Simulation summary

Calculations on PtAg (R-3m, #166) (+1% (0001) biaxial strain) with DFT (LDA) yield a density of states within about 0.2 eV of the Fermi level of 0.783 states/eV per atom and a mean Fermi velocity of 4.673 10⁵ m/s.
Calculations on TiNb4 (I4/m) (at 6 GPa) with SCAN yield a density of states within about 0.2 eV of the Fermi level of 1.459 states/eV per atom.
Calculations on W3S2 (I4/mmm, #139) (at the lattice parameters of Nb3S2) with rVV10 yield a density of states within about 0.2 eV of the Fermi level of 1.004 states/eV per atom.
Calculations on NbMoAl6 (P4/mmm, #123) with rVV10 yield a density of states within about 0.2 eV of the Fermi level of 0.502 states/eV per atom.
With WC, we obtain for Ba2IrZnSe6 (Fm-3m) a density of states within about 0.2 eV of the Fermi level of 1.404 states/eV per atom.
Calculations on VCu3 (P63/mmc) with PBEsol+SOC yield a density of states within about 0.2 eV of the Fermi level of 0.933 states/eV per atom, a largest spin moment on one atom of 1.746 μB and a largest orbital moment on one atom, in size of 0.006 μB.
With DFT-r2SCAN, we obtain for Ir2Rh3Ag (P3m1, #156) (at the lattice parameters of Ir2Co3Ag) a density of states within about 0.2 eV of the Fermi level of 1.058 states/eV per atom.
With N12, we obtain for Zr2V2B3 (C2/m, #12) (at the lattice parameters of Zr2V2C3) a density of states within about 0.2 eV of the Fermi level of 0.806 states/eV per atom.
With DFT-PBEsol, we obtain for TaNbCo4Mo2 (P-4m2) (+1% biaxial strain in the (001) plane) a density of states within about 0.2 eV of the Fermi level of 1.315 states/eV per atom, an energy relative to the unstrained cell of 1.167 meV/atom and a mean in-plane stress, positive in tension of 1.883 GPa.
Calculations on CdTaNi2 (P4/mmm, #123) with mBEEF yield a density of states within about 0.2 eV of the Fermi level of 0.439 states/eV per atom and a mean Fermi velocity of 4.571 10⁵ m/s.
With DFT-PBEsol, we obtain for Au3Sn (Fm-3m) a density of states within about 0.2 eV of the Fermi level of 0.207 states/eV per atom, a mean Fermi velocity of 11.09 10⁵ m/s, an elastic constant C11 of 115.4 GPa, an elastic constant C12 of 127.9 GPa and an elastic constant C44 of 23.59 GPa.
With OFR2, we obtain for MoSi2-type Au2Al a density of states within about 0.2 eV of the Fermi level of 0.237 states/eV per atom and a mean Fermi velocity of 11.62 10⁵ m/s.
With HISS+SOC, we obtain for V3In (Cmcm, #63) (at the lattice parameters of V3Al) a density of states within about 0.2 eV of the Fermi level of 0.289 states/eV per atom.
Calculations on HfSnPtTe6 (P3m1) with DFT-r2SCAN yield a density of states within about 0.2 eV of the Fermi level of 0.274 states/eV per atom.
With HISS, we obtain for TiAu4 (I4/m, #87) (ε_[100] = +0.5%, uniaxial) a density of states within about 0.2 eV of the Fermi level of 0.295 states/eV per atom, an energy relative to the unstrained cell of 0.067 meV/atom and a uniaxial stress, positive in tension of 0.376 GPa.
With AM05, we obtain for Ti3Pd5 (P4/mmm, #123) a density of states within about 0.2 eV of the Fermi level of 0.705 states/eV per atom.
Calculations on Zr3Rh2PdAlIn2 (Amm2, #38) (-1% (001) biaxial strain) with DFT-r2SCAN yield a density of states within about 0.2 eV of the Fermi level of 0.479 states/eV per atom, an energy relative to the unstrained cell of 2.411 meV/atom and a mean in-plane stress, positive in tension of -2.066 GPa.
With DFT-HSE06, we obtain for CoGaAl2 (Cmcm, #63) (-1% (010) biaxial strain) a density of states within about 0.2 eV of the Fermi level of 0.218 states/eV per atom, an energy relative to the unstrained cell of 1.537 meV/atom and a mean in-plane stress, positive in tension of -1.896 GPa.
Calculations on Hf2SnS5Te (P3m1) (+4.5% biaxial strain in the (0001) plane, other dimensions held) with DFT (LDA) yield a density of states within about 0.2 eV of the Fermi level of 0.096 states/eV per atom.
Calculations on Nb5Se4 (I4/m) with DFT-HSE06 yield a density of states within about 0.2 eV of the Fermi level of 0.401 states/eV per atom.
Calculations on MnFe5PtPd (Amm2, #38) with DFT-r2SCAN yield a density of states within about 0.2 eV of the Fermi level of 0.589 states/eV per atom, a spin polarisation near the Fermi level of -53.70 % and a largest spin moment on one atom of 3.574 μB.
With DFT-PBEsol, we obtain for Ta4V5 (I4/mmm, #139) a density of states within about 0.2 eV of the Fermi level of 1.503 states/eV per atom, a shear modulus (Hill average) of 47.52 GPa, a Young's modulus (Hill average) of 132.1 GPa, an elastic constant C11 of 282.1 GPa, an elastic constant C12 of 161.2 GPa and an elastic constant C13 of 154.7 GPa.
Calculations on Ta3Ru2 (R-3m) (on the lattice of Mo3Ru2) with DFT (LDA) yield a density of states within about 0.2 eV of the Fermi level of 1.213 states/eV per atom.
Calculations on NbCo2Ir (Fm-3m, #225) with LAK yield a density of states within about 0.2 eV of the Fermi level of 0.889 states/eV per atom, a mean Fermi velocity of 3.406 10⁵ m/s, a spin polarisation near the Fermi level of -22.07 % and a largest spin moment on one atom of 2.114 μB.
With rMS-RPBEl, we obtain for Co2Pt7 (P-31m, #162) a density of states within about 0.2 eV of the Fermi level of 0.846 states/eV per atom, a spin polarisation near the Fermi level of -9.96 % and a largest spin moment on one atom of 2.165 μB.
With DFT-PBEsol, we obtain for SrPd2In (Pmma, #51) ((001) in-plane biaxial strain of +2%, no out-of-plane cell relaxation) a density of states within about 0.2 eV of the Fermi level of 0.420 states/eV per atom, an energy relative to the unstrained cell of 8.481 meV/atom and a mean in-plane stress, positive in tension of 2.958 GPa.
Calculations on UCo2Ni2Pb (Imm2, #44) with DFT-PBEsol (remark: doubtful: the average over energy may be far from the value at the Fermi level itself, and can even change the other way) yield a density of states within about 0.2 eV of the Fermi level of 1.147 states/eV per atom.
Calculations on MoIr3Co2 (P-6m2) with HLE17 yield a density of states within about 0.2 eV of the Fermi level of 0.733 states/eV per atom, a spin polarisation near the Fermi level of -31.98 % and a largest spin moment on one atom of 1.922 μB.
Calculations on LuMn2Sn2 (I4/mmm, #139) with DFT-PBEsol (remark: not the ground state) yield a density of states within about 0.2 eV of the Fermi level of 1.018 states/eV per atom and a largest spin moment on one atom of 3.111 μB.
Calculations on FePdNi (P-6m2, #187) with HISS yield a density of states within about 0.2 eV of the Fermi level of 0.202 states/eV per atom, a spin polarisation near the Fermi level of 5.19 %, a largest spin moment on one atom of 3.404 μB and an energy relative to the C2/m structure of 140.8 meV/atom.
With DFT-HSE06, we obtain for V2GaB (P63/mmc) a density of states within about 0.2 eV of the Fermi level of 0.248 states/eV per atom.
Calculations on Mn2FePtPd2 (P4mm, #99) (ε_[110] = +3%, uniaxial) with DFT-r2SCAN (remark: not the ground state) yield a density of states within about 0.2 eV of the Fermi level of 0.478 states/eV per atom, a spin polarisation near the Fermi level of -53.03 %, a largest spin moment on one atom of 4.154 μB, an energy relative to the unstrained cell of 4.127 meV/atom and a uniaxial stress, positive in tension of 2.456 GPa.